Simulation summary

At the r²SCAN+rVV10 level, wurtzite GaN with P on 4.17% of the anion sites (stress-free, Ga48P2N46 cell, uniform polarization reversal through the layered hexagonal structure) shows a mean anion–cation relative displacement of 1.287 angstrom and an anion effective charge Z_eff averaged over its displacement of -2.96 e. According to r²SCAN+rVV10, HfO2:(Al,Mo) in the polar Pca2₁ phase, on 6.25% and 3.12% of cation sites respectively (zero stress, single Hf29Al2MoO64 SQS cell, homogeneous polarization switching with polar and spacer layers interchanged) has a mean anion–cation relative displacement of 0.486 angstrom and an anion effective charge Z_eff averaged over its displacement of -1.94 e. At the r²SCAN+rVV10 level, Ce-doped polar orthorhombic ZrO2 (Pca2₁) with Ce on 12.5% of cation sites (uniform cation-plane-crossing switching path through Pbcm (oxygen crosses), (111) film, ε_biax = 0%, one quasirandom Zr28Ce4O64 cell) shows a mean anion–cation relative displacement of 0.759 angstrom and an anion effective charge Z_eff averaged over its displacement of -2.03 e. According to r²SCAN+rVV10, polar orthorhombic (Pca21) Hf0.75Zr0.25O2 with Sr on 6.25% of the cation sites and compensating vacancies on 3.12% of the O sites (stress-free, one quasi-random Hf23Zr7Sr2O62 cell, uniform polarization reversal with the polar and spacer layers swapping roles) has a mean anion–cation relative displacement of 0.509 angstrom and an anion effective charge Z_eff averaged over its displacement of -1.96 e. According to r²SCAN+rVV10, polar orthorhombic (Pca21) HfO2 with Al on 3.12% of the cation sites and H on 1.56% of the anion sites (zero stress, single Hf31AlO63H SQS cell, homogeneous polarization switching with polar and spacer layers interchanged) has a mean anion–cation relative displacement of 0.544 angstrom and an anion effective charge Z_eff averaged over its displacement of -1.94 e. At the r²SCAN+rVV10 level, polar orthorhombic (Pca21) HfO2 with Gd on 6.25% of the cation sites and compensating vacancies on 1.56% of the O sites ((001) film at -1% biaxial strain, one quasi-random Hf30Gd2O63 cell, uniform polarization reversal with oxygen crossing the cation planes, through Pbcm) shows a mean anion–cation relative displacement of 0.695 angstrom and an anion effective charge Z_eff averaged over its displacement of -2.01 e. According to r²SCAN+rVV10, HfO2:(Sr,Mo) in the polar Pca2₁ phase, on 3.12% and 3.12% of cation sites respectively (σ = 0, Hf30SrMoO64 SQS (one configuration), homogeneous P reversal through P4_2/nmc) has a mean anion–cation relative displacement of 0.567 angstrom and an anion effective charge Z_eff averaged over its displacement of -1.95 e. According to r²SCAN+rVV10, the polar Pca2₁ phase of Hf0.5Zr0.5O2 with 12.5 cat.% Sc and compensating vacancies on 3.12% of O sites ((001) film with εxx = εyy = 0% in the film plane, one Hf14Zr14Sc4O62 SQS supercell, homogeneous reversal, former spacer layers carrying the polarization afterwards and former polar layers acting as spacers) has a mean anion–cation relative displacement of 0.447 angstrom and an anion effective charge Z_eff averaged over its displacement of -1.97 e. At the r²SCAN+rVV10 level, the polar Pca2₁ phase of Hf0.25Zr0.75O2 with 12.5 cat.% Sc and compensating vacancies on 3.12% of O sites (no applied stress, one quasirandom Zr21Hf7Sc4O62 supercell, single-domain homogeneous reversal, Pbcm-mediated, O crossing from one side of the cation planes to the other) shows a mean anion–cation relative displacement of 0.792 angstrom and an anion effective charge Z_eff averaged over its displacement of -2.01 e. According to r²SCAN+rVV10, wurtzite ZnO co-doped with Li (25% of cation sites) and Ga (25% of cation sites) (σ = 0, Zn24Li12Ga12O48 SQS (one configuration), homogeneous P reversal, wurtzite → h-BN-like → inverted wurtzite) has a mean anion–cation relative displacement of 1.196 angstrom and an anion effective charge Z_eff averaged over its displacement of -1.99 e. According to r²SCAN+rVV10, polar orthorhombic (Pca21) Hf0.5Zr0.5O2 with Y on 3.12% of the cation sites and F on 1.56% of the anion sites (zero stress, single Zr16Hf15YO63F SQS cell, homogeneous polarization switching with polar and spacer layers interchanged) has a mean anion–cation relative displacement of 0.567 angstrom and an anion effective charge Z_eff averaged over its displacement of -1.94 e. According to r²SCAN+rVV10, the polar Pca2₁ phase of Hf0.5Zr0.5O2 with 12.5 cat.% La and compensating vacancies on 3.12% of O sites (uniform cation-plane-crossing switching path through Pbcm (oxygen crosses), (001) film, ε_biax = +2%, one quasirandom Hf14Zr14La4O62 cell) (remark: the polar phase is strongly distorted; includes an atom's hop to another site) has a mean anion–cation relative displacement of 0.872 angstrom and an anion effective charge Z_eff averaged over its displacement of -2.04 e. At the r²SCAN+rVV10 level, wurtzite AlN co-doped with Li (2.08% of cation sites) and Hf (4.17% of cation sites) (σ = 0, Al45Hf2LiN48 SQS (one configuration), homogeneous P reversal, wurtzite → h-BN-like → inverted wurtzite) shows a mean anion–cation relative displacement of 1.164 angstrom and an anion effective charge Z_eff averaged over its displacement of -2.97 e. At the r²SCAN+rVV10 level, polar orthorhombic (Pca21) HfO2 with La on 6.25% of the cation sites and compensating vacancies on 1.56% of the O sites ((001) film at +2% biaxial strain, one quasi-random Hf30La2O63 cell, uniform polarization reversal with oxygen crossing the cation planes, through Pbcm) shows a mean anion–cation relative displacement of 0.732 angstrom and an anion effective charge Z_eff averaged over its displacement of -2.10 e. According to r²SCAN+rVV10, ZrO2:(Y,W) in the polar Pca2₁ phase, on 12.5% and 6.25% of cation sites respectively (no applied stress, one quasirandom Zr26Y4W2O64 supercell, single-domain homogeneous reversal, Pbcm-mediated, O crossing from one side of the cation planes to the other) has a mean anion–cation relative displacement of 0.739 angstrom and an anion effective charge Z_eff averaged over its displacement of -2.03 e. According to r²SCAN+rVV10, the polar Pca2₁ phase of Hf0.25Zr0.75O2 with 6.25 cat.% Y and compensating vacancies on 1.56% of O sites (σ = 0, Zr23Hf7Y2O63 SQS (one configuration), homogeneous P reversal through P4_2/nmc) has a mean anion–cation relative displacement of 0.532 angstrom and an anion effective charge Z_eff averaged over its displacement of -1.97 e. At the r²SCAN+rVV10 level, ZrO2:(Ba,Ta) in the polar Pca2₁ phase, on 6.25% and 12.5% of cation sites respectively (no applied stress, one quasirandom Zr26Ta4Ba2O64 supercell, single-domain homogeneous reversal, Pbcm-mediated, O crossing from one side of the cation planes to the other) shows a mean anion–cation relative displacement of 0.664 angstrom and an anion effective charge Z_eff averaged over its displacement of -2.06 e.